| crystal | symmetry | system | functional | remark | result |
|---|---|---|---|---|---|
| In5As4Sb | R3m, No. 160 | - | PBE | - | theoretical HOMO-LUMO energy gap ΔE_HL 0.000 eV |
| W4Se7Te | P3m1, No. 156 | neutral W vacancy (site 1 of 4), 36-atom cell | r2SCAN+rVV10 | - | theoretical HOMO-LUMO energy gap ΔE_HL 0.000 eV |
| Ga2NAs | P-4m2 | - | PBEsol+D3(BJ) | - | theoretical HOMO-LUMO energy gap ΔE_HL 0.000 eV |
| SiGe | Ama2, No. 40 | neutral Ge vacancy (next to 1 Ge and 3 Si), 32-atom cell | rSCAN | doubtful: a label or description may not fit the structure that was computed | theoretical HOMO-LUMO energy gap ΔE_HL 0.000 eV |
| AlIn2As3 | I-4m2, No. 119 | neutral native Al interstitial, 30-atom cell | PBEsol | - | theoretical HOMO-LUMO energy gap ΔE_HL 0.000 eV |
| Hg4STe3 | Pmm2, No. 25 | - | LDA | - | theoretical HOMO-LUMO energy gap ΔE_HL 0.000 eV |
| Mo2SSe3 | Imm2, No. 44 | neutral Mo vacancy (next to 4 S and 2 Se), 24-atom cell | HSE06 | doubtful: the moment doesn't fit the electron count, so bands are partly filled on this k-mesh | theoretical HOMO-LUMO energy gap ΔE_HL 0.000 eV; net magnetic moment of the simulation cell (spin only) 1 μB; largest local magnetic moment (spin contribution) 0.394 μB |
| MoSSe | Pnma, No. 62 | neutral Mo vacancy, 24-atom cell | LDA | - | theoretical HOMO-LUMO energy gap ΔE_HL 0.058 eV |
| ZnHgTe2 | P3m1, No. 156 | - | PBEsol | - | theoretical HOMO-LUMO energy gap ΔE_HL 0.000 eV |
| SnSi11 | P3m1, No. 156 | - | PW91 | - | theoretical HOMO-LUMO energy gap ΔE_HL 0.000 eV |
| AlGaP2 | I-42d, No. 122 | neutral P-on-Ga antisite defect, 32-atom cell | PBE+D3(BJ) | - | theoretical HOMO-LUMO energy gap ΔE_HL 0.000 eV |
| HfZr4O10 | I4/m | V substituting for Hf, 1 in 4 | WC | - | theoretical HOMO-LUMO energy gap ΔE_HL 0.000 eV |
| SnGeSi | Pm | - | r2SCAN | - | theoretical HOMO-LUMO energy gap ΔE_HL 0.000 eV |
| AlN | - | Si substituting for Al in a sheet, 1 in 16 | HSE06 | - | theoretical HOMO-LUMO energy gap ΔE_HL 0.000 eV |
| BaCl2 (barium chloride) | Pnma, No. 62 | neutral Ba vacancy, 24-atom cell | HSE06@PBE | - | theoretical HOMO-LUMO energy gap ΔE_HL 3.633 eV |
| SiGe7 | Amm2 | Al substituting for Ge (site 4 of 5), 1 in 28 | r2SCAN | - | theoretical HOMO-LUMO energy gap ΔE_HL 0.000 eV |
| Ge3Si | C2/m, No. 12 | P on the Si site, under +1% of biaxial strain in the (11-20) plane, 1 in 8 | PBE | - | theoretical HOMO-LUMO energy gap ΔE_HL 0.000 eV |
| Zn2Cd3MgO6 | P3m1, No. 156 | Cu on the Zn site (site 2 of 2), 25% Cu | PBE0 | doubtful: the moment doesn't fit the electron count, so bands are partly filled on this k-mesh | theoretical HOMO-LUMO energy gap ΔE_HL 0.000 eV; net magnetic moment of the simulation cell (spin only) 1.125 μB; largest local magnetic moment (spin contribution) 0.793 μB |
| Ga2CS | Cm, No. 8 | Cd on the Ga site (3-fold site), under +3.6% of biaxial strain in the (10-10) plane (on the ordered crystal's own axes), 1 in 16 | PBE+D4 | - | theoretical HOMO-LUMO energy gap ΔE_HL 0.000 eV |
| BiYO4 | I41/amd, No. 141 | Pb on the Y site, 1 in 4 | PBE | - | theoretical HOMO-LUMO energy gap ΔE_HL 0.000 eV |
| Al2Ga2NP3 | C2, No. 5 | Ge on the N site, 1 in 4 | PBE+D3(BJ) | - | theoretical HOMO-LUMO energy gap ΔE_HL 0.000 eV |
| Ga5As4Bi | Cm, No. 8 | - | r2SCAN | - | theoretical HOMO-LUMO energy gap ΔE_HL 0.000 eV |
| Al3NP2 | P3m1, No. 156 | - | PBEsol | - | theoretical HOMO-LUMO energy gap ΔE_HL 0.023 eV |
| GaInPSb | Pmm2, No. 25 | - | PBEsol+D3(BJ) | - | theoretical HOMO-LUMO energy gap ΔE_HL 0.000 eV |